Relaxed structures from a DFT study of the reaction Zn-O + HF → Zn-F + H-O of one molecule with one Zn-O bond in amorphous Zn2SiO4

They can include metastable forms, forms that only their symmetry keeps from distorting, and reference structures, such as a clean host or a free molecule. Many lattices were held, and may come from another functional. Learned potentials proposed many of the starting structures, and made any amorphous part.

A cell of the film with the gas or its products, at a minimum along the reaction's path (1 F, 1 H, 64 O, 16 Si and 32 Zn atoms), relaxed in r2SCAN+rVV10:
114
Lattice="10.739 0.0169 0.0039 0.0152 11.0686 -0.0798 0.0043 -0.0804 10.8331" pbc="T T T"
Si 3.38 3.82 0.134
Zn 6.179 8.108 0.131
O 3.6 0.158 0.175
Si 2.986 6.904 0.167
O 10.275 8.908 0.182
O 8.265 7.077 0.363
O 3.565 5.413 0.465
O 9.528 2.937 0.568
Si 7.433 0.053 0.676
O 6.469 1.359 0.657
Zn 0.772 2.572 0.889
Zn 3.266 9.406 1.004
Zn 10.472 10.651 0.987
O 10.616 6.432 1.075
Si 9.611 7.726 1.07
O 6.534 9.845 1.063
Zn 4.542 1.218 1.483
O 3.744 3.062 1.555
O 6.647 4.12 1.574
O 2.522 7.605 1.573
O 8.708 0.199 1.709
O 5.859 7.132 1.735
Zn 7.442 5.879 1.792
Zn 8.287 3.143 2.068
O 0.948 4.207 2.105
Si 10.691 5.462 2.367
Zn 4.951 4.304 2.546
O 9.315 8.174 2.604
O 2.927 10.453 2.562
O 1.341 1.614 2.708
O 9.161 4.951 2.779
Zn 6.167 9.911 2.956
O 0.304 10.334 2.967
O 5.44 0.689 3.17
Si 1.645 0.16 3.348
Zn 2.447 6.67 3.349
Si 5.371 7.074 3.267
O 4.214 5.927 3.435
Zn 8.941 10.985 3.538
O 7.804 2.052 3.598
O 0.558 6.316 3.618
Zn 1.508 3.225 3.668
O 4.923 8.574 3.743
Zn 0.201 8.46 3.831
Si 6.238 1.812 4.046
O 6.747 6.523 3.956
O 5.341 3.156 4.084
Zn 8.231 7.975 4.307
Zn 3.497 9.691 4.344
O 7.526 9.787 4.311
O 2.079 8.267 4.641
Zn 9.438 4.966 4.838
O 2.214 0.157 4.895
O 10.649 3.45 5.076
O 2.361 4.014 5.193
O 9.585 0.657 5.311
Zn 8.836 2.389 5.416
O 8.925 6.636 5.486
O 10.054 9.116 5.487
O 6.419 1.249 5.566
Zn 4.184 3.515 5.564
Zn 7.045 5.823 5.762
O 7.986 3.979 5.982
Si 1.036 3.929 6.215
O 3.305 6.637 6.157
Si 2.408 7.991 6.236
Zn 6.818 9.789 6.168
Si 9.876 10.501 6.294
O 6.576 7.885 6.484
O 5.277 4.882 6.577
Zn 10.244 7.157 6.739
O 4.16 1.94 6.776
O 3.317 9.274 6.763
Zn 2.31 0.012 6.851
O 0.503 5.26 6.941
Si 5.59 1.196 6.997
O 1.364 2.789 7.306
Si 4.076 5.753 7.279
O 1.209 7.892 7.262
O 8.518 10.417 7.26
O 5.573 10.721 7.328
O 0.375 10.873 7.265
Zn 7.049 3.949 7.691
O 6.528 2.062 8.029
Si 6.409 7.312 7.974
O 3.102 4.781 8.083
O 7.349 5.976 8.06
O 4.799 6.931 8.19
Zn 0.435 1.48 8.35
Zn 3.211 2.769 8.351
Zn 7.987 0.909 8.534
O 9.68 7.761 8.559
O 2.452 0.891 8.684
Zn 3.77 8.767 8.676
O 9.466 2.184 8.824
Zn 1.234 5.078 8.9
Zn 8.528 9.208 8.963
O 6.716 8.389 9.133
Zn 0.707 8.243 9.275
Zn 8.864 6.219 9.37
O 10.102 4.723 9.509
O 2.131 9.561 9.612
O 7.669 3.878 9.711
O 1.868 6.718 9.838
O 4.479 3.175 9.898
Si 9.243 3.408 9.891
H 6.792 5.078 10.021
O 8.127 10.8 9.97
Si 2.275 0.07 10.079
O 1.922 3.406 10.333
F 6.055 5.675 10.28
O 4.119 7.999 10.523
Zn 6.21 3.005 10.706
O 0.902 0.617 10.812

A cell of the film with the gas or its products, at a minimum along the reaction's path (1 F, 1 H, 64 O, 16 Si and 32 Zn atoms), relaxed in r2SCAN+rVV10:
114
Lattice="10.739 0.0169 0.0039 0.0152 11.0686 -0.0798 0.0043 -0.0804 10.8331" pbc="T T T"
O 0.922 0.687 0.004
Si 3.414 3.804 0.125
Zn 6.218 8.143 0.139
O 3.616 0.163 0.172
Si 2.965 6.937 0.154
O 10.271 8.912 0.188
O 3.696 5.449 0.332
O 8.241 7.091 0.387
O 6.517 1.425 0.608
O 9.584 2.909 0.585
Si 7.434 0.083 0.659
Zn 0.813 2.563 0.902
Zn 3.295 9.409 1.009
O 6.501 9.894 1.049
Zn 10.464 10.66 0.985
O 10.599 6.432 1.075
Si 9.602 7.732 1.076
Zn 4.62 1.264 1.399
O 3.77 3.106 1.567
O 6.659 4.141 1.599
O 2.527 7.56 1.586
O 8.7 0.203 1.706
O 5.825 7.136 1.714
Zn 7.453 5.891 1.81
Zn 8.302 3.125 2.053
O 0.994 4.235 2.094
Si 10.701 5.462 2.365
Zn 4.985 4.291 2.605
O 9.31 8.181 2.611
O 2.908 10.407 2.564
O 1.382 1.617 2.7
O 9.181 4.925 2.779
Zn 6.159 9.926 2.952
O 0.294 10.354 2.975
O 5.448 0.711 3.122
Si 1.653 0.157 3.342
Si 5.37 7.079 3.257
O 4.218 5.926 3.437
Zn 2.443 6.653 3.391
Zn 8.937 10.978 3.536
O 7.811 2.048 3.6
O 0.551 6.319 3.622
Zn 1.531 3.231 3.653
O 4.924 8.576 3.74
Zn 0.196 8.463 3.825
O 6.753 6.521 3.93
Si 6.246 1.796 4.041
O 5.361 3.145 4.116
Zn 8.241 7.982 4.344
O 7.513 9.786 4.306
Zn 3.49 9.676 4.351
O 2.058 8.271 4.65
Zn 9.433 4.949 4.832
O 2.234 0.165 4.885
O 10.664 3.439 5.061
O 2.378 4.022 5.177
O 9.577 0.646 5.318
Zn 8.84 2.38 5.419
O 6.402 1.19 5.546
O 8.906 6.609 5.497
O 10.022 9.098 5.468
Zn 4.191 3.502 5.582
Zn 7.023 5.795 5.752
O 7.992 3.963 5.993
Si 1.05 3.922 6.194
O 3.25 6.636 6.167
Si 2.362 7.996 6.25
Zn 6.816 9.786 6.172
Si 9.874 10.48 6.286
O 5.256 4.91 6.54
O 6.572 7.881 6.476
Zn 2.332 0.015 6.836
O 4.178 1.933 6.79
Zn 10.198 7.102 6.788
O 3.293 9.268 6.766
O 0.515 5.25 6.921
Si 5.607 1.18 6.998
O 0.398 10.839 7.232
O 1.401 2.785 7.282
Si 4.064 5.762 7.264
O 1.156 7.902 7.269
O 8.53 10.391 7.27
O 5.561 10.707 7.339
Zn 7.129 3.951 7.751
O 6.573 2.046 7.997
Si 6.4 7.305 7.967
O 3.12 4.781 8.1
O 7.321 5.964 8.056
O 4.78 6.948 8.173
Zn 0.484 1.448 8.299
Zn 3.235 2.768 8.353
Zn 8.024 0.904 8.54
O 9.644 7.669 8.616
O 2.46 0.886 8.689
Zn 3.788 8.793 8.667
O 9.551 2.118 8.84
Zn 1.24 5.081 8.868
Zn 8.535 9.169 8.966
O 6.701 8.386 9.126
Zn 0.676 8.233 9.279
Zn 8.773 6.103 9.435
O 10.165 4.691 9.514
O 2.128 9.554 9.613
O 7.787 3.826 9.673
O 1.849 6.71 9.844
O 4.524 3.16 9.909
Si 9.328 3.356 9.889
O 8.134 10.778 9.965
Si 2.283 0.061 10.086
O 1.957 3.415 10.348
F 5.953 5.706 10.28
O 4.107 8.016 10.523
Zn 6.306 3.152 10.67
H 5.052 5.602 10.673

A cell of the film with the gas or its products, at a minimum along the reaction's path (1 F, 1 H, 64 O, 16 Si and 32 Zn atoms), relaxed in r2SCAN+rVV10:
114
Lattice="10.739 0.0169 0.0039 0.0152 11.0686 -0.0798 0.0043 -0.0804 10.8331" pbc="T T T"
O 0.921 0.678 0.06
Si 3.027 6.885 0.131
O 3.604 0.106 0.218
Zn 6.186 8.276 0.189
O 10.289 8.943 0.215
Si 3.211 3.796 0.319
O 3.647 5.38 0.347
O 8.24 7.169 0.422
O 6.614 1.545 0.629
O 9.538 2.945 0.597
Si 7.482 0.169 0.697
Zn 0.701 2.511 0.992
O 10.579 6.47 1.09
Si 9.609 7.789 1.121
Zn 3.238 9.382 1.056
O 6.528 9.995 1.085
Zn 10.488 10.661 1.056
Zn 4.62 1.356 1.275
O 6.566 4.229 1.514
O 5.795 7.134 1.648
O 2.548 7.534 1.557
O 8.735 0.262 1.761
Zn 7.461 5.931 1.84
O 3.493 3.234 1.867
Zn 8.156 3.113 1.977
O 0.909 4.242 2.102
Si 10.654 5.48 2.377
Zn 4.973 4.383 2.607
O 9.323 8.246 2.645
O 2.842 10.391 2.61
O 1.323 1.625 2.775
O 9.111 4.988 2.757
Zn 6.137 10.052 2.989
O 5.39 0.814 3.052
O 0.264 10.364 3.057
Si 5.357 7.147 3.201
Si 1.625 0.175 3.408
Zn 2.024 3.304 3.374
Zn 2.418 6.666 3.369
O 4.214 6.005 3.454
O 7.748 2.118 3.594
O 0.523 6.353 3.62
Zn 8.943 10.98 3.583
O 4.923 8.644 3.685
O 6.755 6.616 3.872
Zn 0.217 8.474 3.884
Si 6.183 1.86 4.024
O 5.304 3.211 4.128
Zn 8.261 8.022 4.334
O 7.481 9.802 4.344
Zn 3.475 9.682 4.376
O 2.095 8.236 4.69
Zn 9.422 4.975 4.815
O 2.237 0.16 4.944
O 10.572 3.456 5.063
O 2.356 4.035 5.093
O 9.521 0.669 5.364
Zn 8.835 2.44 5.369
O 6.318 1.189 5.5
O 8.898 6.63 5.491
O 10.005 9.123 5.494
Zn 4.123 3.492 5.62
Zn 6.99 5.869 5.676
O 7.893 4.016 5.935
Si 1.022 3.894 6.107
Zn 6.818 9.689 6.22
O 3.291 6.635 6.298
Si 2.39 7.972 6.295
Si 9.843 10.501 6.319
O 5.252 4.962 6.437
O 6.643 7.758 6.599
Zn 10.212 7.102 6.766
O 3.291 9.258 6.823
Zn 2.288 -0.014 6.894
O 4.216 1.972 6.877
O 0.549 5.236 6.889
Si 5.604 1.124 6.984
O 1.435 2.762 7.185
O 1.145 7.901 7.261
O 8.498 10.392 7.296
O 5.524 10.647 7.292
O 0.353 10.867 7.28
Si 4.119 5.718 7.353
Zn 6.765 3.862 7.465
O 6.616 1.947 7.977
O 3.135 4.693 8.096
Si 6.466 7.246 8.12
Zn 0.494 1.529 8.267
O 4.857 6.858 8.297
O 7.429 5.963 8.396
Zn 3.293 2.743 8.485
Zn 8.101 0.931 8.558
O 9.697 7.815 8.58
O 2.433 0.908 8.73
Zn 3.828 8.793 8.698
Zn 1.284 5.091 8.809
O 9.564 2.213 8.851
F 5.554 4.29 8.931
Zn 8.529 9.236 9.014
O 6.695 8.446 9.181
H 7.526 4.756 9.332
Zn 0.734 8.267 9.271
O 10.191 4.766 9.525
Zn 9.036 6.319 9.539
O 2.137 9.57 9.61
O 7.807 3.904 9.812
O 1.903 6.718 9.804
Si 9.387 3.429 9.916
O 8.188 10.843 10.012
Si 2.273 0.064 10.123
O 4.248 2.724 10.356
O 1.798 3.442 10.426
O 4.127 8.024 10.525
Zn 6.115 3.236 10.589

A cell of the film after the reaction (1 F, 1 H, 64 O, 16 Si and 32 Zn atoms), relaxed in r2SCAN+rVV10:
114
Lattice="10.739 0.0169 0.0039 0.0152 11.0686 -0.0798 0.0043 -0.0804 10.8331" pbc="T T T"
O 0.928 0.682 0.07
Si 3.043 6.895 0.111
O 3.614 0.099 0.194
Zn 6.193 8.276 0.185
O 10.283 8.948 0.211
Si 3.22 3.811 0.342
O 3.666 5.391 0.327
O 8.24 7.166 0.425
O 6.64 1.551 0.608
O 9.535 2.94 0.609
Si 7.497 0.169 0.69
Zn 0.706 2.519 0.992
Zn 3.234 9.389 1.039
O 10.581 6.48 1.089
Si 9.607 7.795 1.12
O 6.537 9.999 1.073
Zn 10.489 10.663 1.055
Zn 4.656 1.344 1.223
O 6.57 4.227 1.55
O 2.564 7.54 1.54
O 5.796 7.135 1.643
O 8.739 0.266 1.764
O 3.482 3.274 1.894
Zn 7.465 5.936 1.857
Zn 8.159 3.099 1.996
O 0.908 4.253 2.097
Si 10.657 5.49 2.376
O 9.321 8.251 2.645
O 2.826 10.402 2.588
Zn 4.979 4.373 2.651
O 1.309 1.642 2.776
O 9.115 4.994 2.761
O 5.385 0.81 3.017
Zn 6.146 10.05 2.977
O 0.258 10.375 3.058
Si 5.357 7.154 3.195
Zn 2.424 6.681 3.349
Si 1.619 0.189 3.398
Zn 2.018 3.32 3.38
O 4.217 6.014 3.458
O 7.729 2.101 3.612
O 0.531 6.364 3.616
Zn 8.94 10.973 3.586
O 4.92 8.652 3.67
O 6.755 6.625 3.871
Zn 0.226 8.482 3.879
Si 6.16 1.832 4.027
O 5.287 3.184 4.156
Zn 8.273 8.027 4.345
O 7.474 9.798 4.346
Zn 3.473 9.697 4.353
O 2.105 8.249 4.681
Zn 9.411 4.978 4.812
O 2.243 0.175 4.929
O 10.565 3.464 5.068
O 2.351 4.032 5.106
O 9.51 0.671 5.369
Zn 8.834 2.443 5.369
O 6.253 1.117 5.486
O 8.895 6.629 5.5
O 10 9.127 5.48
Zn 4.105 3.462 5.649
Zn 6.978 5.871 5.673
O 7.88 4.016 5.92
Si 1.016 3.895 6.115
Zn 6.814 9.682 6.228
O 3.29 6.649 6.303
Si 2.394 7.989 6.29
Si 9.84 10.499 6.316
O 5.24 4.956 6.43
O 6.638 7.75 6.601
Zn 10.222 7.082 6.769
O 3.292 9.278 6.815
Zn 2.287 0.012 6.879
O 4.199 1.942 6.906
O 0.547 5.235 6.904
Si 5.591 1.095 6.995
O 1.422 2.756 7.188
O 1.14 7.92 7.244
Si 4.113 5.719 7.349
O 8.499 10.379 7.296
O 5.53 10.625 7.347
O 0.353 10.868 7.271
Zn 6.755 3.853 7.448
O 6.631 1.936 7.939
O 3.133 4.686 8.088
Si 6.467 7.232 8.122
Zn 0.479 1.525 8.267
O 4.861 6.844 8.3
O 7.43 5.948 8.396
Zn 3.287 2.746 8.517
Zn 8.097 0.92 8.558
O 9.706 7.795 8.584
O 2.42 0.915 8.733
Zn 3.863 8.843 8.684
Zn 1.287 5.085 8.824
O 9.554 2.209 8.861
F 5.548 4.253 8.921
Zn 8.542 9.222 9.011
O 6.707 8.434 9.178
H 7.53 4.756 9.313
Zn 0.741 8.264 9.263
O 10.195 4.755 9.539
Zn 9.037 6.307 9.55
O 2.134 9.572 9.607
O 7.807 3.915 9.825
O 1.908 6.719 9.796
Si 9.381 3.424 9.928
O 8.207 10.832 10.009
Si 2.269 0.064 10.119
O 4.263 2.72 10.4
O 1.818 3.447 10.427
O 4.137 8.038 10.504
Zn 6.121 3.274 10.619
